Simulation summary

Within the study of adsorption in HSE06+D4 (starting from r²SCAN's structures), the (100) surface of MnTiO4 in Cmmm (slab: large) is found to have an adsorption energy of OH by HSE06+D4 of 1.83 eV.
the (001) V3SnPb2SrTlO12 surface in P-1 (slab: large) was studied in the study of adsorption in HSE06+D4 (starting from r²SCAN's structures), where its adsorption energy of OH by HSE06+D4 equals 1.30 eV.
the (105) Cu2SrO4 surface in I41/amd (slab: large) was studied in the study of adsorption in HSE06+D4 (starting from r²SCAN's structures), where its adsorption energy of OH by HSE06+D4 equals 0.04 eV.
Within the study of adsorption in HSE06+D4 (starting from r²SCAN's structures), the (0001) W3HfMnO12 surface in R-3 (slab: large) is found to have an adsorption energy of OH by HSE06+D4 of 0.58 eV.
Within the study of adsorption in HSE06+D4 (starting from r²SCAN's structures), the (0001) Bi2Si3O9 surface in P63/m (slab: large) is found to have an adsorption energy of OH by HSE06+D4 of 2.53 eV.
Within the study of adsorption in HSE06+D4 (starting from r²SCAN's structures), the (010) AlGaO3 surface in Pna21 is found to have an adsorption energy of OH by HSE06+D4 of 0.22 eV.
Within the study of adsorption in HSE06+D4 (starting from r²SCAN's structures), the (100) HfSiO4 surface in I41/amd (slab: large) is found to have an adsorption energy of OH by HSE06+D4 of 2.09 eV.
the (010) WNiO4 surface in P2/c (slab: large) was studied in the study of adsorption in HSE06+D4 (starting from r²SCAN's structures), where its adsorption energy of OH by HSE06+D4 equals 1.98 eV.
the (0001) Nb4Mg5O15 surface in P-3 (slab: large) was studied in the study of adsorption in HSE06+D4 (starting from r²SCAN's structures), where its adsorption energy of OH by HSE06+D4 equals 2.11 eV.